conversion of cyclo[C(CH₃)(SiI₃)CHCHCHCH]* to cyclo[C(CH₃)(SiI₂)CHCHCHCH]* plus I* on the (210)-oriented, Si-terminated HfSi slab (axes b < c < a)
functional: optB88-vdW//rev-vdW-DF2
remark: not checked against measurements; an adsorbate has partly split
ΔEr (each adsorbed species calculated separately): -1.64 eV

a-In–Ga–Zn–O with cation ratio In:Ga:Zn = 5:1:6, O atom (bonded to 2 In and 1 Zn; to 2 In and 2 Zn without the defect; 2.82 Å from the defect) at an O vacancy (charge +2; the missing O was bonded to 1 In and 2 Zn; nearest metals In at 2.2 Å, Zn at 2.7 Å, Zn at 2.8 Å, Zn at 2.8 Å and Zn at 3.0 Å)
functional: HSE06 on r²SCAN geometries
remark: such values missed their lab check; a learned potential made the glass; includes a lasting rearrangement of the glass; the sign means little, as η is near 1
C_Q (e²qQ/h) of ¹⁷O: -4.42 MHz

amorphous ternary oxide containing indium and gallium in a mole ratio of 2 to 1, Ga atom (bonded to 5 O; 3.36 Å from the defect) at an O vacancy (charge 0; the missing O was bonded to 2 In and 2 Ga; nearest metals Ga at 1.6 Å, In at 2.1 Å, Ga at 2.2 Å, In at 2.4 Å and Ga at 3.4 Å)
functional: r²SCAN
remark: not checked against measurements; a learned potential made the glass; the structure isn't a minimum in HSE06; with the core hole its sign may differ
initial-state chemical shift of the Ga 1s binding energy from its mean in the defect-free film: 0.04 eV
initial-state Ga 1s core-level binding energy shift relative to the same atom in the defect-free structure: -0.01 eV

the reaction ScCp3* → Sc(cyclo[CCHCHCHCH])Cp2* + H* on Al/Sc-terminated Al3Sc(111) precovered with 2.5 (Cp) per nm², 2.03 nm² cell
functional: harmonic transition-state theory on RPBE//rev-vdW-DF2
remark: the surface itself rearranges; an adsorbed state may be short-lived; only an estimate, as no saddle converged; may be too fast, as any rise to the separated fragments isn't counted; the reactant is unbound in this method, so this means little
log10 of the forward rate constant in s⁻¹ at 200 °C: 2.7
log10 of the forward rate constant in s⁻¹ at 300 °C: 4.6
log10 of the forward rate constant in s⁻¹ at 400 °C: 5.9

amorphous ternary oxide containing indium and zinc in a mole ratio of 1 to 2, O atom (neighbours Zn at 2.05 Å (which has 4 O), Zn at 2.07 Å (4 O), Zn at 2.07 Å (5 O), In at 2.16 Å (5 O)), pristine, quenched model 6, 1 eV broadening, energies calibrated against the measured ZnO peak
functional: r²SCAN with a full core hole
remark: such values missed their lab check; a learned potential made the glass
O K-edge absorption threshold (taken at a cross-section of 0.25 Mb): 531.38 eV
O K-edge XAS centroid (528–548 eV): 538.49 eV
energy position of peak 1 of 4 in the O K-edge X-ray absorption near-edge structure: 533.0 eV
O K-edge absorption peak energy (2nd of 4 peaks): 534.5 eV
energy of the 3rd of 4 absorption maxima at the oxygen K edge: 536.7 eV
position of the 4th of 4 absorption peaks at the O K edge: 543.3 eV

tetragonal strontium titanium oxide, Mg_{Ti}-Hᵢ pair, charge -1, atom: Mg with 6 O at 1.95 to 2.08 Å and 1 H at 1.98 Å, part of the defect
functional: HSE06 ΔSCF on r²SCAN geometries
remark: such values missed their lab check, which had only other elements; the frozen core may make Mg's shifts 10 to 20% too large
Mg 2p XPS chemical shift vs. Mg on the Ti site (q = -2): 0.18 eV

cubic diamond (carbon), Nᵢ center, spin-polarized, total moment 0 μB at charge state +1 and 1 μB at charge state 0
functional: r²SCAN + one-dimensional multiphonon theory with HSE06 coupling
remark: such values missed their lab check badly, and real capture can be far faster
direct NMP hole capture cross section, 300 K, charge state 0: 3.2e-15 cm²

gas-phase dissociation IrCp(vtms)⁺ → IrCp⁺ + SiMe3(vinyl), vtms: vinyltrimethylsilane
functional: ωB97M-V//ωB97X-D3(BJ)
remark: not checked against measurements
fragmentation energy at 0 K: 3.51 eV

aqueous equilibrium [Ce(H2O)8]³⁺ + H2NSO3⁻ ⇌ [Ce(H2NSO3)(H2O)8]²⁺, ligand, in any protonation state: sulfamate
functional: LC-ωPBE-D3(BJ)/SMD//B3LYP-D4 with no outer waters
remark: the same calculation in ωB97M-V/SMD missed its lab check; the method's mean absolute error on like measurements is 10.4 log units
log10 K_assoc at T = 25 °C: 0.8

diffusion of the pair of substitutional Ni and a vacancy on Si sites along the (114)[1-10] symmetric tilt grain boundary in C11b MoSi2
functional: RPBE
remark: not checked against measurements
diffusion barrier along [11̄0]: 1.65 eV
diffusion barrier along [221̄]: 4.12 eV
excess migration barrier over bulk for the easiest direction: 1.24 eV

CuI + SiCl₂ → Cu(SiCl₂I) (insertion, gas phase)
functional: ωB97X-D3(BJ)
bond length r(Cu–I) (reactant 1, reacting bond): 2.37 Å
Cu-I Mayer BO (reacting bond, reactant 1): 1.04
atomic charge of Cu in the first reactant from Hirshfeld population analysis: 0.36 e

In on the P site near the interface of Al₂O₃ on In-terminated InP(001), 4.7 Å into the InP from interface 2, the lower cation-terminated (001) face of InP against Al2O3, at a site bonded to 4 In
functional: HSE06
remark: one site in one model; this method missed its lab check
vertical transition level relative to the valence band maximum of InP, q = 0 → -1: 1.31 eV
reorganization energy in the final charge state, q = 0 → -1: 0.33 eV
vertical transition level relative to the valence band maximum of InP, q = -1 → 0: 0.71 eV
reorganization energy in the final charge state, q = -1 → 0: 0.26 eV
ΔQ (0/-1): 4.6 amu^½ Å

amorphous ternary oxide containing gallium and zinc in a mole ratio of 1 to 5, O atom (bonded to 1 Ga and 3 Zn; 3.86 Å from the defect) at an O vacancy holding two H (charge 0; as two H on metals; the missing O was bonded to 1 Ga and 3 Zn; nearest metals Zn at 1.6 Å, Ga at 2.0 Å, Zn at 2.2 Å, Zn at 2.3 Å and Ga at 3.3 Å)
functional: HSE06 on r²SCAN geometries
remark: such values missed their lab check; a learned potential made the glass; the sign means little, as η is near 1
C_Q (e²qQ/h) of ¹⁷O: -2.74 MHz

c-Ge (Fd-3m) at a substitutional Ti doping level of 3.4×10²⁰ cm⁻³ (atomic fraction 0.781%), periodically doped with neutral impurities, r2SCAN cell parameters from before doping, excluding SOC, CB edge read at the L point
functional: r²SCAN
remark: the same calculation in HSE06 missed its lab check; other states lie between the host-like edges; the band edge that is followed isn't the host's outermost in this method
theoretical doped-minus-undoped band gap difference using the host-like band edges: 0.110 eV

reactant complex of the gas-phase silylation Ni(tmeda)Cl2 + SiHCl3 → Ni(SiCl3)(tmeda)Cl + HCl, triplet; tmeda: tetramethylethylenediamine
functional: r²SCAN-D4//ωB97X-D3(BJ)
remark: not checked against measurements
ΔH_298 with respect to the isolated reactants: -19.3 kJ/mol

Cl transfer from adsorbed Al(CH₃CH(CH₂)CH₃)2Cl to the Al-terminated NiAl(100) surface to leave adsorbed Al(CH₃CH(CH₂)CH₃)2
functional: harmonic transition-state theory on RPBE//rev-vdW-DF2
log10 of the forward rate constant in s⁻¹ at 200 °C: 11.4
log10 of the forward rate constant in s⁻¹ at 300 °C: 11.7
log10 of the forward rate constant in s⁻¹ at 400 °C: 11.9
log10 of the reverse rate constant in s⁻¹ at 300 °C, per site at unit coverages: 8.7
log10 of the reactive sticking probability at 300 °C: -0.6